Calculated properties

interstitial H in amorphous In-Hf-Zn oxide (In:Hf:Zn = 3:1:2) (145-atom sample no. 2) was studied in r²SCAN (remark: a learned potential made the glass; not checked against measurements; the RPA puts such levels lower in energy), where its (+1/-1) transition level below the conduction band minimum (most stable site for each charge state, hydride only for charge -1) equals -0.85 eV.